DFT results

r2SCAN+rVV10//rev-vdW-DF2 run on Ir(CH2CHCH2)(CO)3* → Ir(CH2CHCH2)(CO)2* + CO* on NH-precovered Ir(111) (5.6 NH/nm²), surface cell area 1.61 nm² (remark: the same calculation in rev-vdW-DF2 missed its lab check on clean surfaces' barriers; the layer has a lower arrangement that the search missed; the layer rearranges into a higher form than its reference, and a lower one may exist; the search may have missed a lower arrangement of the layer; the clean surface's value is doubtful; it binds differently on the clean surface) finished: ΔE_TS relative to the clean surface (gas-phase reference for both) = 0.99 eV
RPBE//rev-vdW-DF2 run on reaction SiH2I2* → SiH2I* + I* on Si-terminated PtSi(011) (axes b < a < c) precovered with 6.3 I per nm², surface cell area 1.58 nm² (remark: the barrier may be too high, as the path starts above the reactants' lowest state; the layer rearranges into a higher form than its reference, and a lower one may exist; it binds differently on the clean surface) finished: ΔE_TS relative to the clean surface (gas-phase reference for both) = 2.68 eV
optB88-vdW//rev-vdW-DF2 run on reaction Ni(tmeda)Cl2* → Ni(tmeda)Cl* + Cl* on Ni/Si-terminated NiSi(111) precovered with 2.6 N(CH3)2 per nm², 1.54 nm² cell, tmeda: tetramethylethylenediamine (remark: the same calculation in rev-vdW-DF2 missed its lab check on clean surfaces' barriers; the barrier may be too high, as the path starts above the reactants' lowest state; it binds differently on the clean surface) finished: ΔE_TS relative to the clean surface (gas-phase reference for both) = 1.71 eV
r2SCAN+rVV10//rev-vdW-DF2 run on reaction Rh(EtCp)(CO)2* → Rh(EtCp)(CO)* + CO* on Rh(111) precovered with 1.3 (EtCp) per nm², surface cell area 1.57 nm² (remark: the same calculation in rev-vdW-DF2 missed its lab check on clean surfaces' barriers; the slab's lower magnetic state isn't used; the clean surface's value is doubtful) finished: ΔE_TS relative to the clean surface (gas-phase reference for both) = -0.04 eV
RPBE//rev-vdW-DF2 run on the reaction Ru(Me-amd)2(CO)2* → Ru(CH3NC(CH3)NCH2)(Me-amd)(CO)2* + H* on Ru(0001) precovered with 15.7 Zn per nm², 1.59 nm² cell, Me-amd: N,N'-dimethylacetamidinate (remark: the clean surface was searched harder than the layer; it binds differently on the clean surface) finished: ΔE_TS relative to the clean surface (gas-phase reference for both) = 2.12 eV
optB88-vdW//rev-vdW-DF2 run on reaction SiH2I2* → SiHI2* + H* on Si-terminated tetragonal MoSi2(112) precovered with 3.6 (Cp) per nm², surface cell area 1.65 nm² (remark: the same calculation in rev-vdW-DF2 missed its lab check on clean surfaces' barriers; the layer rearranges into a higher form than its reference, and a lower one may exist; the search may have missed a lower arrangement of the layer; the barrier may be too low, as DFT didn't follow the whole path; the clean surface was searched harder than the layer; the clean surface's cell may differ in width) finished: ΔE_TS relative to the clean surface (gas-phase reference for both) = 1.20 eV
optB88-vdW//rev-vdW-DF2 run on the reaction H2* → 2 H* on Ru/Si-terminated CsCl-type RuSi(110) precovered with 14.4 Si per nm², 0.97 nm² cell (remark: the same calculation in rev-vdW-DF2 missed its lab check on clean surfaces' barriers; it binds differently on the clean surface) finished: ΔE_TS relative to the clean surface (gas-phase reference for both) = 0.98 eV
rev-vdW-DF2 run on reaction Cu(hfac)(vtms)* → Cu(vtms)* + hfac* on Al-terminated θ-CuAl2(001) precovered with 13.7 H per nm², 1.83 nm² cell, hfac: hexafluoroacetylacetonate, vtms: vinyltrimethylsilane, SiC5H12 (remark: this method missed its lab check on clean surfaces' barriers; the surface itself rearranges; the layer rearranges into a higher form than its reference, and a lower one may exist; may include a further rebuilding of the surface; it binds differently on the clean surface) finished: ΔE_TS relative to the clean surface (gas-phase reference for both) = 0.59 eV
rev-vdW-DF2 run on the reaction MoBr4* → MoBr3* + Br* on Mo(110) precovered with 3.6 C2H5 per nm², 1.12 nm² cell (remark: this method missed its lab check on clean surfaces' barriers; the saddle has no imaginary mode on a rigid slab; the clean surface's value is doubtful; an earlier saddle may be higher; further bonds break past the saddle) finished: ΔE_TS relative to the clean surface (gas-phase reference for both) = 1.74 eV
rev-vdW-DF2 run on surface reaction SiH3N(CH3)2* → SiH2N(CH3)2* + H* on nickel-terminated δ-Ni2Si(100) (axes b < a < c) precovered with 13.4 silicon atoms/nm², surface cell area 1.05 nm² (remark: this method missed its lab check on clean surfaces' barriers; the surface itself rearranges; it binds differently on the clean surface) finished: ΔE_TS relative to the clean surface (gas-phase reference for both) = 1.62 eV
rev-vdW-DF2 run on splitting of surface-bound MoF5 into adsorbed MoF4 and one fluorine adatom on the silicon-terminated (110) face of Mo3Si precovered with 7.4 chlorine atoms per square nanometer, surface cell area 1.35 nm² (remark: this method missed its lab check on clean surfaces' barriers; the saddle has no imaginary mode on a rigid slab; the layer rearranges into a higher form than its reference, and a lower one may exist) finished: ΔE_TS relative to the clean surface (gas-phase reference for both) = 2.06 eV
r2SCAN+rVV10//rev-vdW-DF2 run on splitting of surface-bound SiH3Cl into adsorbed SiH2Cl and one hydrogen adatom on the silicon-terminated (10-12) face of NbSi2 precovered with 6.5 bromine atoms per square nanometer, surface cell area 1.53 nm² (remark: the same calculation in rev-vdW-DF2 missed its lab check on clean surfaces' barriers; the surface itself rearranges; the layer rearranges into a higher form than its reference, and a lower one may exist; getting through the layer probably has a higher barrier; it binds differently on the clean surface) finished: ΔE_TS relative to the clean surface (gas-phase reference for both) = 1.58 eV
rev-vdW-DF2 run on dissociation of adsorbed SiH3CH3 into adsorbed CH3 and SiH3 on the Co/Si-terminated CoSi(100) surface bearing 4.3 PF3 per nm², surface cell area 1.17 nm² (remark: this method missed its lab check on clean surfaces' barriers; the clean surface's value is doubtful) finished: ΔE_TS relative to the clean surface (gas-phase reference for both) = 0.58 eV
rev-vdW-DF2 run on reaction RuCp2* → Ru(cyclo[CCHCHCHCH])(Cp)* + H* on Al-terminated RuAl(100) precovered with 16.1 H per nm², surface cell area 1.61 nm² (remark: this method missed its lab check on clean surfaces' barriers; the barrier may be too high, as the path starts above the reactants' lowest state; the barrier may be too low, as DFT didn't follow the whole path; it binds differently on the clean surface) finished: ΔE_TS relative to the clean surface (gas-phase reference for both) = -1.27 eV
optB88-vdW//rev-vdW-DF2 run on reaction Co(EtCp)2* → Co(EtCp)* + (EtCp)* on Si-terminated CoSi2(111) precovered with 2.7 N(CH3)2 per nm², surface cell area 1.49 nm² (remark: the same calculation in rev-vdW-DF2 missed its lab check on clean surfaces' barriers; the clean surface's value is doubtful) finished: ΔE_TS relative to the clean surface (gas-phase reference for both) = 0.68 eV
rev-vdW-DF2 run on the reaction WO2Cl2* + Si* → WO2Cl* + SiCl* on Si-terminated tetragonal WSi2(112) precovered with 12.9 O per nm², 1.24 nm² cell (remark: this method missed its lab check on clean surfaces' barriers; the barrier may be far too high, as the path may not begin at the reactant's lowest pose; the surface itself rearranges; the layer rearranges into a higher form than its reference, and a lower one may exist; may include a further rebuilding of the surface; only an estimate, as no saddle converged; it binds differently on the clean surface) finished: ΔE_TS relative to the clean surface (gas-phase reference for both) = 5.64 eV
r2SCAN+rVV10//rev-vdW-DF2 run on reaction RhCl(CO)* → RhCl* + CO* on Si-terminated MnP-type RhSi(011) (axes b < a < c) precovered with 3.8 Cl per nm², surface cell area 1.58 nm² (remark: the same calculation in rev-vdW-DF2 missed its lab check on clean surfaces' barriers; the barrier may be too high, as the path starts above the reactants' lowest state; the saddle has no imaginary mode on a rigid slab; the clean surface was searched harder than the layer) finished: ΔE_TS relative to the clean surface (gas-phase reference for both) = 0.26 eV
r2SCAN+rVV10//rev-vdW-DF2 run on reaction Al(CH3)3* → Al(CH3)2* + CH3* on Al-terminated γ-TiAl(110) precovered with 17.5 F per nm², surface cell area 1.37 nm² (remark: the same calculation in rev-vdW-DF2 missed its lab check on clean surfaces' barriers; the layer has a lower arrangement that the search missed; the barrier may be too high, as the path starts above the reactants' lowest state; the surface itself rearranges; the search may have missed a lower arrangement of the layer; may include a further rebuilding of the surface; the slab's lower magnetic state isn't used; it binds differently on the clean surface) finished: ΔE_TS relative to the clean surface (gas-phase reference for both) = 0.87 eV
RPBE//rev-vdW-DF2 run on surface reaction AlH(CH3)2* → Al(CH3)2* + H* over NiAl(110) (Al/Ni termination) at a Me-amd coverage of 3.0 per nm², 1.64 nm² cell, Me-amd: N,N'-dimethylacetamidinate (remark: the clean surface's cell may differ in width; the top lies below the separated reactants or products) finished: ΔE_TS relative to the clean surface (gas-phase reference for both) = 2.47 eV
rev-vdW-DF2 run on Ta(CH3)3Cl2_ad → Ta(CH3)2Cl2_ad + CH3_ad on H-precovered TaSi2(10-12) (Si-term., 13.8 H_ad/nm²), surface cell area 1.53 nm² (remark: this method missed its lab check on clean surfaces' barriers; the surface itself rearranges; it binds differently on the clean surface) finished: ΔE_TS relative to the clean surface (gas-phase reference for both) = 1.29 eV
optB88-vdW//rev-vdW-DF2 run on reaction IrF6* → IrF5* + F* on Si-terminated IrSi(011) (axes b < a < c) precovered with 7.6 CH3 per nm², surface cell area 1.57 nm² (remark: the same calculation in rev-vdW-DF2 missed its lab check on clean surfaces' barriers; the layer rearranges into a higher form than its reference, and a lower one may exist; the clean surface's value is doubtful) finished: ΔE_TS relative to the clean surface (gas-phase reference for both) = 1.51 eV
RPBE//rev-vdW-DF2 run on the reaction Ni(CH2CHCH2)(Cp)* → Ni(CH2CHCH2)* + (Cp)* on Si-terminated NiSi2(111) precovered with 5.2 H per nm², 1.15 nm² cell (remark: DFT didn't follow the whole path; the clean surface's value is doubtful) finished: ΔE_TS relative to the clean surface (gas-phase reference for both) = 0.30 eV
optB88-vdW//rev-vdW-DF2 run on bond cleavage in Si2H6* giving SiH3SiH2* + H* on Si-terminated C54-TiSi2(111) after preadsorption of 5.9 I atoms nm⁻², surface cell area 1.36 nm² (remark: the same calculation in rev-vdW-DF2 missed its lab check on clean surfaces' barriers; the layer has a lower arrangement that the search missed; the surface itself rearranges; the layer rearranges into a higher form than its reference, and a lower one may exist; it binds differently on the clean surface) finished: ΔE_TS relative to the clean surface (gas-phase reference for both) = 0.73 eV